First-principles data

CO2(ads) → CO(ads) + O(ads) on Ir(211) at an O precoverage of 9.1 nm⁻², slab area 1.09 × 10⁻¹⁴ cm² per cell | rev-vdW-DF2 (remark: the layer has a lower arrangement that the search missed; the layer rearranges into a higher form than its reference, and a lower one may exist; the search may have missed a lower arrangement of the layer) | d(O–C) at the transition state for the bond being cleaved: 1.79 Å | magnitude of the TS imaginary frequency with the slab atoms held fixed: 270 cm⁻¹ | net Bader charge of the adsorbate at the transition state: -0.80 e | ZPE(TS) − ZPE(reactant state): -0.05 eV